## trigonal ScMgCuAsP (P3m1, no. 156)
r2SCAN, of the electrons alone, at long wavelengths results
refractive index: 3.910
birefringence: 0.028